Computed values

| crystal | space group | method | remark | result |
|---|---|---|---|---|
| Sc2V3O8 | Cmc21, no. 36 | DFT (r2SCAN) | the magnetic order is undecided | net magnetic moment 0.38 μB per atom |
| ScWC2 | R-3m, no. 166 | DFT (r2SCAN) | - | calculated band gap 0.00 eV |